First-principles data

r²SCAN+rVV10 predicts that a neutral B interstitial (B_i) in In8NiSc2 (space group P4/mmm, no. 123) (33-atom cell, chemical potentials of the pure elements) has an energy of formation of 2.04 eV.
DFT-HSE06 predicts that a neutral I vacancy in Sr2PtI (space group P21/m) (32-atom cell, from the pure elements) (remark: doubtful: it includes the strain energy of another functional's geometry) has an energy of formation of 3.30 eV.
vdW-DF gives the neutral Al vacancy (VAl) (12-fold site) in Al4Cu2Rh (space group Cmmm, no. 65) (42-atom cell, chemical potentials of the pure elements) (remark: doubtful: it includes the strain energy of another functional's geometry) an energy of formation of 1.27 eV.
DFT-PBEsol predicts that a neutral Li vacancy in layered LiMoO2 (space group R-3m) (28-atom cell, from the pure elements) (remark: doubtful: a reported test of magnetic order or of stability may not show what is said of it) has an energy of formation of 1.99 eV.
mBEEF gives a neutral H interstitial (H_i) in Al2YbSi2 (space group P-3m1, no. 164) (30-atom cell, chemical potentials of the pure elements) (remark: doubtful: it includes the strain energy of another functional's geometry) an energy of formation of 0.59 eV.
DFT (LDA) predicts that a neutral Sn interstitial in Sc3SnN2 (space group P63/mmc) (36-atom cell, from the pure elements) (remark: doubtful: it includes the strain energy of another functional's geometry) has an energy of formation of 4.78 eV.
SCAN predicts that a neutral Au-on-Sc antisite in MgScAu2Si2 (space group P-6m2) (24-atom cell, from the pure elements) (remark: doubtful: it includes the strain energy of another functional's geometry) has an energy of formation of 3.21 eV.
AM05 gives the neutral Al vacancy (VAl) (site 2 of 3) in Al4AgPd3Y2 (space group P-4m2, no. 115) (30-atom cell, chemical potentials of the pure elements) (remark: doubtful: it includes the strain energy of another functional's geometry) an energy of formation of 2.17 eV.
OFR2 predicts that a neutral La vacancy in La2MnZnN (space group P4/mmm) (30-atom cell, from the pure elements) (remark: doubtful: it includes the strain energy of another functional's geometry) has an energy of formation of 3.47 eV.
DFT-HSE06 gives the neutral Pb vacancy (VPb) in Pb3Zr5O (space group P6_3/mcm, no. 193) (36-atom cell, chemical potentials of the pure elements) (remark: doubtful: it includes the strain energy of another functional's geometry) an energy of formation of 2.91 eV.
MS1 gives the neutral Zn vacancy (VZn) (site 2 of 2) in Zn2HgS3 (space group R3, no. 146) (24-atom cell, chemical potentials of the pure elements) (remark: doubtful: it includes the strain energy of another functional's geometry) an energy of formation of 3.74 eV.
rev-vdW-DF2 gives a neutral Sr vacancy in SrRuCoAs2 (space group I-4m2) (25-atom cell, from the pure elements) (remark: doubtful: it includes the strain energy of another functional's geometry) an energy of formation of 2.65 eV.